First-principles data

Formula & Symmetry & Case & Functional & Remark & Result \\
\hline
SiGe (F-43m) with In replacing 0.926% of the Ge atoms (2.2×10²⁰ cm⁻³) & - & atomically ordered alloy, neutral dopants on a regular lattice, r2SCAN cell of the dopant-free crystal, SOC off & TASK on r2SCAN geometries & the same calculation in HSE06 missed its lab check & calculated change in E$_g$ with doping (host-like valence edge to host-like conduction edge) -0.052 eV \\
gas-phase reaction Sn(iPr)(NMe2)3 + HF → SnF(NMe2)3 + C3H8 & - & - & transition-state theory on CCSD(T)//PBE0-D3(BJ) & not checked against measurements; the barrier from the reactants' complex may be much higher & log10 of the reaction frequency per molecule (s⁻¹) in 100 Pa of co-reactant at 200 °C -8.6; log10 of the reaction frequency per molecule (s⁻¹) in 100 Pa of co-reactant at 300 °C -6.6; log10 of the reaction frequency per molecule (s⁻¹) in 100 Pa of co-reactant at 400 °C -5.2 \\
gas-phase dissociative ionization e⁻ + Mo(tBu)F5 → Mo(tBu)F4⁺ (as loosely held pieces) + F + 2 e⁻ & - & - & r2SCAN-D4//ωB97X-D3(BJ) & not checked against measurements & 0 K thermochemical threshold energy 11.86 eV \\
vapor-phase conversion of AlF$_3$ and Al(CH$_3$)$_2$Cl into AlClF$_2$ and Al(CH$_3$)$_2$F by exchange of ligands & - & - & ωB97X-D3(BJ) & - & ΔS$_{rxn}$ at 298 K and 1 bar 12.6 J/(mol K); zero-point energy difference (products minus reactants) -0.4 kJ/mol \\
reactant complex of the gas-phase protolysis Co(acac)2 + HCOOH → Co(HCOO)(acac) + Hacac & - & quartet; Hacac: acetylacetone (enol), acac: acetylacetonate & ωB97X-D3(BJ) & - & Co–O distance (bond broken in the reaction) 1.99 Å; cobalt-oxygen bond order from Mayer analysis for the bond that the reaction breaks 0.70; H–O distance (bond broken in the reaction) 1.03 Å; hydrogen-oxygen bond order from Mayer analysis for the bond that the reaction breaks 0.84; separation of the cobalt and oxygen atoms between which the reaction forms a bond 2.14 Å; Mayer bond order for the cobalt–oxygen bond established in the course of the reaction 0.29 \\
amorphous In-Ga-Zn-O (In:Ga:Zn = 1:3:6) & - & O atom (neighbours Ga at 1.94 Å (which has 3 O), Zn at 2.00 Å (4 O), Zn at 2.01 Å (4 O), In at 2.25 Å (6 O); 2.6 Å from the defect) at an O vacancy (charge +1; the missing O was bonded to 1 Ga and 3 Zn; nearest metals Ga at 1.7 Å, Zn at 2.1 Å, Zn at 2.4 Å, Zn at 2.7 Å and Zn at 3.3 Å) & LAK on r2SCAN geometries & not checked against measurements; a learned potential made the glass; this form is never the stable one in HSE06 & isotropic hyperfine interaction constant of the ¹⁷O nucleus -119 MHz; ¹⁷O hyperfine principal value (smallest in magnitude) -106 MHz; intermediate-magnitude principal value of the ¹⁷O hyperfine tensor -106 MHz; ¹⁷O hyperfine tensor eigenvalue of greatest magnitude -145 MHz \\
formation of cyclo[CH$_2$CH$_2$CH$_2$CH$_2$CH$_2$CH$_2$CH$_2$CH]* and H* from cyclo[CH$_2$CH$_2$CH$_2$CH$_2$CH$_2$CH$_2$CH$_2$CH$_2$]* on the Rh(211) facet & - & - & rev-vdW-DF2 & not checked against measurements & ΔE$_r$ (each adsorbed species calculated separately) -0.19 eV \\
cubic diamond (C) & - & interstitial Co atom, at the global minimum of its migration energy profile & r2SCAN meta-GGA & a rival form or path lies close; this method missed its lab check & minimum eigenvalue of the elastic dipole tensor P(q = +1), electron chemical potential at the VBM (positive for a defect that expands the host) 29.5 eV; intermediate principal value of the force dipole tensor (elastic dipole, positive for dilation of the crystal) in the +1 charge state, E$_F$ at the valence band top 39.8 eV; P$_{max}$(q = +1, E$_F$ = E$_{VBM}$), largest eigenvalue of the elastic dipole tensor (positive = expansion) 54.6 eV \\
RuH$_2$(PF$_3$)$_3$* → RuH(PF$_3$)$_3$* + H* on Ru(0001) & - & - & harmonic transition-state theory on optB88-vdW//rev-vdW-DF2 & the same calculation in rev-vdW-DF2 missed its lab check on barriers & base-10 logarithm of the forward reaction rate constant in s⁻¹ at 200 °C 11.9; base-10 logarithm of the forward reaction rate constant in s⁻¹ at 300 °C 12.1; base-10 logarithm of the forward reaction rate constant in s⁻¹ at 400 °C 12.3; base-10 logarithm of the per-site reverse rate constant in s⁻¹ at 300 °C and unit coverages 10.4 \\
Ni & Fm$\bar{3}$m, #225 & bound vacancy–oxygen pair, ferromagnetic state & r2SCAN on rescaled RPBE geometries & not checked against measurements; this functional tends to overestimate metals' moments & log₁₀ c$_v$ for 50% O trapping at 100 °C (c$_v$ in vacancies per host atom) -21.4; log₁₀ c$_v$ for 50% O trapping at 400 °C (c$_v$ in vacancies per host atom) -12.4; log₁₀ c$_v$ for 50% O trapping at 800 °C (c$_v$ in vacancies per host atom) -8.2 \\
melt-quenched amorphous InGaZnO$_4$ (quench rate 270 K/ps) & - & O atom (bonded to 2 Ga and 1 Zn at 1.80 to 1.97 Å), pristine, quenched model 3 & r2SCAN with semicore states & such values missed their lab check; a learned potential made the glass & ¹⁷O C_Q 5.13 MHz \\
e + GeF$_3$(NH$_2$) → F + GeF$_2$(NH$_2$)+ + 2e (dissociative ionization, gas phase) & - & - & B2GP-PLYP-D3(BJ)//ωB97X-D3(BJ) & not checked against measurements & 0 K thermochemical threshold energy 13.82 eV \\